Task: estimate the DFT-PBEsol result for In2Se in P-3m1 (remark: doubtful).
Answer: Fermi velocity averaged over the Fermi surface 8.796 10⁵ m/s